Within N12-SX, TiTaWAg (P4mm) is found to have a computed Eg of 0.0 eV.